We ran r2SCAN on INbSe(110) surface (space group F-43m) (9.4-Å-thick slab) and found that its electron affinity χ is 4.9 eV.
When a 2D form of HfS₂Se₂Ti (space group Pm) (1L) is calculated with r2SCAN, the electron affinity χ is 5.4 eV.
We ran r2SCAN on GeK₂MgS₄(100) surface (space group I-42m) (11.4-Å-thick slab) and found that its electron affinity χ is 3.0 eV.
When AsScTe(010) surface (space group Pnma) (7.8-Å-thick slab) is calculated with HISS, the electron affinity χ is 4.2 eV.
When a film with its surfaces parallel to the (100) planes of ClNiO₃Sr₂ (thickness of about 8 Å, with substitution of the outermost Ni by Mn) is calculated with HSE12, the electron affinity χ is 4.2 eV.
We ran r2SCAN on the (010) facet of scandium zirconium oxide (Sc₂Zr₂O₇) (space group C2/m) (4.4-Å-thick slab) and found that its electron affinity χ is 2.3 eV.
We ran MS0 on the (11-20) facet of potassium praseodymium sulfide (KPrS₂) (space group R-3m) (4.1-Å-thick slab) and found that its electron affinity χ is 3.4 eV.
We ran mBEEF on the (110) surface of Cd2SnO4 (space group C2/m) (12.5 Å film) and found that its electron affinity χ is 5.3 eV.
We ran PBEsol on the (100) surface of SrGeV2O8 (space group C2/m) (8.4 Å film) and found that its electron affinity χ is 5.4 eV.
When a 2D form of AtHfN (space group Pmmn) (1L) is calculated with rVV10, the electron affinity χ is 4.0 eV.
When a sheet of Hf3Zr2S2Se8 (space group Cm) (2 layers) is calculated with r2SCAN+rVV10, the electron affinity χ is 5.1 eV.
When the (100) facet of francium tin iodide (Fr₂SnI₄) (space group I4/mmm) (6.1-Å-thick slab) is calculated with PBEsol, the electron affinity χ is 3.0 eV.
When the (010) facet of sodium mercury selenide (NaHgSe) (space group C2/m) (5.4-Å-thick slab) is calculated with PBEsol, the electron affinity χ is 2.9 eV.
We ran WC on the (110) surface of CdCN2 (space group I-42d) (13.8 Å film) and found that its electron affinity χ is 3.5 eV.
We ran PBEsol on the (010) surface of CaMnF6 (space group C2/m) (11.4 Å film) and found that its electron affinity χ is 6.2 eV.
We ran HISS on arsenopyrite-type AsFeSe(010) surface (8.7-Å-thick slab) and found that its electron affinity χ is 4.5 eV.